Q: What does SevenNet-0 (machine-learned potential) give for Au3Cu(11-20) in R-3m, rhombohedral (5.7 Å thick film)?
A: The specific surface energy is 1.0 J/m^2.

Task: estimate the HISS result for Li2SrAsH(100) in Cmcm, orthorhombic (4.2 Å thick film) (remark: doubtful: it includes the strain energy of another functional's geometry).
Answer: specific surface energy 0.7 J/m^2

Task: estimate the MACE-MPA-0 (machine-learned potential) result for zinc substituting for indium (Zn(In)) (site 2 of 3) in In3Ga5N8 in Cm, monoclinic (1 of 6 replaced).
Answer: ΔE_sub 0.0 eV

Task: estimate the r2SCAN-L result for a (0001) film of Cu3Si (about 8 Å thick, with Pd for the outermost Cu).
Answer: calculated energy gap 0.0 eV

Task: estimate the r²SCAN result for Hf substituting for Nb in Nb2GaC MAX phase in P63/mmc (1 in 16).
Answer: N(E) within ~0.4 eV of EF 0.383 states/eV per atom

Task: estimate the r2SCAN+SOC result for the (110) surface of Heusler YCu2In in Fm-3m (4.6 Å film) (remark: doubtful: it includes the strain energy of another functional's geometry).
Answer: specific surface energy 1.2 J/m^2

Q: What does HSE06 give for antimony substituting for zinc (Sb(Zn)) in stannite Cu2ZnSiTe4 (1 of 4 replaced)?
A: The calculated E_gap (HOMO-LUMO) is 0.000 eV.

Q: What does GFN1-xTB (tight binding) give for In8PCAs6 in Amm2 (far pair)?
A: The defect pairing energy (negative when pairing is favourable) is 0.131 eV.

Task: estimate the GGA-PBEsol result for CaAuBi2 in P4/nmm.
Answer: min. optical phonon freq. at Γ (imag. as negative) 27.21 cm^-1

Q: What does r²SCAN give for In4GaP3As2 in Imm2, orthorhombic?
A: The orientationally averaged effective hole mass (harmonic average) is 0.130 mₑ.

Q: What does PET-OMat-S (machine-learned potential) give for Ba2ThAg2Se5 in C2/m, monoclinic?
A: The G_VRH is 15.58 GPa, the E_Hill is 40.97 GPa, the VRH Poisson's ratio is 0.315, the longitudinal wave speed cL in a polycrystal is 3.041 km/s, the vt (polycrystal) is 1.581 km/s and the elastic-constant Debye temperature TD is 169.9 K.

Q: What does WC give for a free-standing 2D crystal of Sn2GeS2Se4?
A: The conduction-band effective mass is 0.36 mₑ.

Task: estimate the MGGAC result for RbNaSe(100) in P4/nmm, tetragonal (7.2 Å thick film).
Answer: ionisation energy 4.1 eV

Task: estimate the GGA-PBEsol result for BeZnSiGeAs4 in C2, monoclinic.
Answer: enthalpy of formation -0.2 eV per atom

Q: What does HSE03 give for Pd3Te in I-4, tetragonal?
A: The calculated energy gap is 0.0 eV.
Experiment gives Pd3Te (phase not stated) a band gap of 0 eV (a metal, no gap).

Task: estimate the PBEsol+DMFT result for aluminum substituting for palladium (Al(Pd)) in KNaPdSe2 in Cmc21, orthorhombic (1 of 6 replaced).
Answer: long-time d-shell moment in the paramagnet (maximum over sites) 0.176 μ_B and maximum equal-time d-shell moment 0.778 μ_B